TASK on r²SCAN geometries run on SiGe (F-43m) with C on 1.56% of the Ge sites (3.7×10²⁰ cm⁻³), ordered alloy, periodic array of neutral dopants, at the undoped r2SCAN lattice, no spin-orbit coupling (remark: not checked against measurements) finished: root-mean-square matrix element for electron scattering by dopants, multiplied by the cell volume, at wavevector transfer 0.57 Å⁻¹ and 0.04 eV from the band edge = 84 eV Å³
HSE06 on r²SCAN geometries run on SnO2 (P42/mnm) with Cl on 1.56% of the O sites (8.6×10²⁰ cm⁻³), periodic array of neutral dopants, at the undoped r2SCAN lattice, site symmetry mm2, no spin-orbit coupling (remark: not checked against measurements; another form is close in energy, and other methods may prefer it) finished: root-mean-square matrix element for electron scattering by dopants, multiplied by the cell volume, at wavevector transfer 0.66 Å⁻¹ and 1.28 eV from the band edge = 51 eV Å³
HSE06 on r²SCAN geometries run on InGaZnO4 (R3m) with Ce on 25% of the In sites (3.1×10²¹ cm⁻³), crystal with Ga and Zn in separate layers, periodic array of neutral dopants, at the undoped r2SCAN lattice, no spin-orbit coupling (remark: not checked against measurements) finished: root-mean-square matrix element for electron scattering by dopants, multiplied by the cell volume, at wavevector transfer 1.12 Å⁻¹ and 2.69 eV from the band edge = 15 eV Å³
TASK on r²SCAN geometries run on Si₃Ge:Sn (P-4m2, [Sn] = 1.9×10²⁰ cm⁻³, 1.56% of Ge sites), atomically ordered alloy, neutral dopants on a regular lattice, r2SCAN cell of the dopant-free crystal, SOC off (remark: not checked against measurements) finished: root-mean-square matrix element for electron scattering by dopants, multiplied by the cell volume, at wavevector transfer 0.40 Å⁻¹ and 0.20 eV from the band edge = 2 eV Å³
r2SCAN run on heavily arsenic-doped 3C-SiC (F-43m, doping concentration 1.5×10²¹ cm⁻³, 3.12% C-site substitution), without spin-orbit coupling, periodic arrangement of neutral dopant atoms, undoped bulk r2SCAN cell dimensions (remark: not checked against measurements) finished: root-mean-square matrix element for electron scattering by dopants, multiplied by the cell volume, at wavevector transfer 1.44 Å⁻¹ and 0.00 eV from the band edge = 91 eV Å³
LAK on r²SCAN geometries run on heavily tin-doped GaAs (F-43m, 1.4×10²¹ dopant atoms/cm³ on 6.25% of the gallium sites), without spin-orbit coupling, periodic arrangement of neutral dopant atoms, undoped bulk r2SCAN cell dimensions (remark: not checked against measurements) finished: root-mean-square matrix element for electron scattering by dopants, multiplied by the cell volume, at wavevector transfer 1.11 Å⁻¹ and 0.41 eV from the band edge = 46 eV Å³
LAK on r²SCAN geometries run on InGaZnO₄ (R3m) with [Zr_Ga] = 7.7×10²⁰ cm⁻³ (6.25% of all Ga sites), crystal with separate Ga and Zn layers, neutral dopants in a periodic supercell, undoped r2SCAN lattice parameters, without SOC (remark: not checked against measurements) finished: root-mean-square matrix element for electron scattering by dopants, multiplied by the cell volume, at wavevector transfer 0.60 Å⁻¹ and 1.09 eV from the band edge = 36 eV Å³
LAK on r²SCAN geometries run on GaN (space group P63mc) doped with 1.2×10²¹ cm⁻³ Si (2.78% of the Ga sublattice), without spin-orbit coupling, periodic arrangement of neutral dopant atoms, undoped bulk r2SCAN cell dimensions (remark: not checked against measurements) finished: root-mean-square matrix element for electron scattering by dopants, multiplied by the cell volume, at wavevector transfer 0.61 Å⁻¹ and 1.21 eV from the band edge = 27 eV Å³
TASK on r²SCAN geometries run on InAs (F-43m) at a substitutional B doping level of 5.6×10²⁰ cm⁻³ (In-site dopant fraction x = 3.12%), periodic doping, neutral charge state, lattice vectors held at pristine r2SCAN+rVV10 values, SOC off (remark: not checked against measurements) finished: root-mean-square matrix element for electron scattering by dopants, multiplied by the cell volume, at wavevector transfer 0.90 Å⁻¹ and 1.27 eV from the band edge = 260 eV Å³
TASK on r²SCAN geometries run on In₂O₃:H (Ia-3, [H] = 9.5×10²⁰ cm⁻³, 2.08% of O sites), without spin-orbit coupling, periodic arrangement of neutral dopant atoms, undoped bulk r2SCAN cell dimensions (remark: not checked against measurements) finished: root-mean-square matrix element for electron scattering by dopants, multiplied by the cell volume, at wavevector transfer 0.62 Å⁻¹ and 1.21 eV from the band edge = 160 eV Å³
LAK on r²SCAN geometries run on heavily bromine-doped β-Ga₂O₃ (C2/m) with dopants occupying 2.78% of the oxygen sites (1.6×10²¹ atoms/cm³), periodic array of neutral dopants, site beside 3 Ga (1 of them tetrahedral), at the undoped r2SCAN lattice, no spin-orbit coupling (remark: not checked against measurements; forms that distort the whole host were lower) finished: root-mean-square matrix element for electron scattering by dopants, multiplied by the cell volume, at wavevector transfer 0.67 Å⁻¹ and 1.21 eV from the band edge = 54 eV Å³
TASK on r²SCAN geometries run on ZnO (P63mc) with Lu on 6.25% of the Zn sites (2.6×10²¹ cm⁻³), periodic array of neutral dopants, at the undoped r2SCAN lattice, no spin-orbit coupling (remark: not checked against measurements) finished: root-mean-square matrix element for electron scattering by dopants, multiplied by the cell volume, at wavevector transfer 0.60 Å⁻¹ and 1.05 eV from the band edge = 28 eV Å³
LAK on r²SCAN geometries run on 4H-SiC (space group P6₃mc) with 0.781% of the Si atoms replaced by Ge (3.8×10²⁰ cm⁻³), ordered neutral h-site dopants, 4 C neighbors, undoped-host lattice (r2SCAN), site sym. 3m, w/o SOC (remark: not checked against measurements; another form is close in energy, and other methods may prefer it) finished: root-mean-square matrix element for electron scattering by dopants, multiplied by the cell volume, at wavevector transfer 1.18 Å⁻¹ and 0.00 eV from the band edge = 4 eV Å³
LAK on r²SCAN geometries run on InGaZnO₄ (R3m) with [Zr_Ga] = 4.9×10²⁰ cm⁻³ (4% of all Ga sites), crystal with separate Ga and Zn layers, neutral dopants in a periodic supercell, undoped r2SCAN lattice parameters, without SOC (remark: not checked against measurements) finished: root-mean-square matrix element for electron scattering by dopants, multiplied by the cell volume, at wavevector transfer 0.50 Å⁻¹ and 0.80 eV from the band edge = 16 eV Å³
r2SCAN run on 4H-SiC (P63mc) with a substitutional As concentration of 3.0×10²¹/cm³ (6.25% of Si lattice sites), ordered array of neutral impurities on quasi-cubic (k) sites, 4 nearest-neighbor C, pure host's r2SCAN lattice, local symmetry 3m, spin-orbit coupling neglected (remark: not checked against measurements; another form is close in energy, and other methods may prefer it) finished: root-mean-square matrix element for electron scattering by dopants, multiplied by the cell volume, at wavevector transfer 1.18 Å⁻¹ and 0.00 eV from the band edge = 18 eV Å³
HSE06 on r²SCAN geometries run on heavily tellurium-doped GaAs (F-43m, 1.4×10²¹ dopant atoms/cm³ on 6.25% of the arsenic sites), without spin-orbit coupling, periodic arrangement of neutral dopant atoms, undoped bulk r2SCAN cell dimensions (remark: not checked against measurements) finished: root-mean-square matrix element for electron scattering by dopants, multiplied by the cell volume, at wavevector transfer 1.11 Å⁻¹ and 0.41 eV from the band edge = 11 eV Å³
LAK on r²SCAN geometries run on arsenic-doped germanium (Fd-3m) with a substitutional dopant concentration of 3.4×10²⁰ cm⁻³ (0.781 at.%), neutral dopants in a periodic supercell, undoped r2SCAN lattice parameters, without SOC, CBM taken at L (remark: not checked against measurements) finished: root-mean-square matrix element for electron scattering by dopants, multiplied by the cell volume, at wavevector transfer 0.96 Å⁻¹ and 0.02 eV from the band edge = 150 eV Å³
HSE06 on r²SCAN geometries run on bismuth-doped silicon (Fd-3m) with a substitutional dopant concentration of 9.2×10²⁰ cm⁻³ (1.85 at.%), without spin-orbit coupling, periodic arrangement of neutral dopant atoms, undoped bulk r2SCAN cell dimensions (remark: not checked against measurements) finished: root-mean-square matrix element for electron scattering by dopants, multiplied by the cell volume, at wavevector transfer 1.09 Å⁻¹ and 0.14 eV from the band edge = 54 eV Å³
r2SCAN run on InGaZnO₄ (R3m) with [Hf_In] = 7.7×10²⁰ cm⁻³ (6.25% of all In sites), crystal with Ga and Zn in separate layers, periodic array of neutral dopants, at the undoped r2SCAN lattice, site symmetry 3m, no spin-orbit coupling (remark: not checked against measurements; another form is close in energy, and other methods may prefer it) finished: root-mean-square matrix element for electron scattering by dopants, multiplied by the cell volume, at wavevector transfer 0.60 Å⁻¹ and 1.09 eV from the band edge = 38 eV Å³
TASK on r²SCAN geometries run on O-substituted GaN (P63mc, N-site dopant fraction 1.39%, dopant density 6.1×10²⁰ cm⁻³), without spin-orbit coupling, periodic arrangement of neutral dopant atoms, undoped bulk r2SCAN cell dimensions (remark: not checked against measurements) finished: root-mean-square matrix element for electron scattering by dopants, multiplied by the cell volume, at wavevector transfer 0.40 Å⁻¹ and 0.65 eV from the band edge = 160 eV Å³
TASK on r²SCAN geometries run on ZnO (space group P63mc) doped with 2.6×10²¹ cm⁻³ Si (6.25% of the Zn sublattice), without spin-orbit coupling, periodic arrangement of neutral dopant atoms, undoped bulk r2SCAN cell dimensions (remark: not checked against measurements) finished: root-mean-square matrix element for electron scattering by dopants, multiplied by the cell volume, at wavevector transfer 0.60 Å⁻¹ and 1.05 eV from the band edge = 70 eV Å³
TASK on r²SCAN geometries run on heavily bromine-doped β-Ga₂O₃ (C2/m) with dopants occupying 5.56% of the oxygen sites (3.2×10²¹ atoms/cm³), periodic array of neutral dopants, site beside 3 Ga (1 of them tetrahedral), at the undoped r2SCAN lattice, no spin-orbit coupling (remark: not checked against measurements; forms that distort the whole host were lower) finished: root-mean-square matrix element for electron scattering by dopants, multiplied by the cell volume, at wavevector transfer 0.87 Å⁻¹ and 1.74 eV from the band edge = 61 eV Å³
HSE06 on r²SCAN geometries run on heavily lanthanum-doped β-Ga₂O₃ (C2/m) with dopants occupying 8.33% of the gallium sites (3.2×10²¹ atoms/cm³), ordered array of neutral impurities, 6 nearest-neighbor O, pure host's r2SCAN lattice, spin-orbit coupling neglected (remark: not checked against measurements) finished: root-mean-square matrix element for electron scattering by dopants, multiplied by the cell volume, at wavevector transfer 0.87 Å⁻¹ and 1.74 eV from the band edge = 36 eV Å³
LAK on r²SCAN geometries run on InGaZnO4 (R3m) with B on 25% of the In sites (3.1×10²¹ cm⁻³), crystal with Ga and Zn in separate layers, periodic array of neutral dopants, at the undoped r2SCAN lattice, site symmetry m, no spin-orbit coupling (remark: not checked against measurements; the host is distorted throughout the cell) finished: root-mean-square matrix element for electron scattering by dopants, multiplied by the cell volume, at wavevector transfer 1.12 Å⁻¹ and 2.69 eV from the band edge = 34 eV Å³